We ran r²SCAN+rVV10 on HfCl4 adsorbed on a full inhibitor layer of (dimethylamino)trimethylsilane (bound by SiMe3(NMe2) + H* → SiC3H9* + C2H7N; 3.0 per nm²), less one molecule per cell, on hydroxylated ZrO2(-111) in the monoclinic phase, with 4.5 bridging OH/nm² (lateral cell area: 1.33 nm²) and found that its minimum interatomic distance between Cl of the adsorbed molecule and Zr of the substrate surface is 2.57 angstrom, its minimum interatomic distance between Hf of the adsorbed molecule and O of the substrate surface is 2.02 angstrom, its height of the precursor's Hf relative to the undisturbed layer's topmost non-H atom is -2.0 angstrom and its net molecular charge in the adsorbed state (Bader partitioning) is -0.15 e.